Calculated properties

NbW3 (Immm) | r2SCAN+SOC (remark: doubtful: the average over energy may be far from the value at the Fermi level itself, and can even change the other way) | density of electronic states g(E) within roughly 0.4 eV on either side of the Fermi level: 0.390 states/eV per atom
ScRhCu2 (P4/mmm), neutral Rh vacancy (V_{Rh}), supercell size: 32 atoms | PBEsol | density of electronic states g(E) within roughly 0.4 eV on either side of the Fermi level: 0.353 states/eV per atom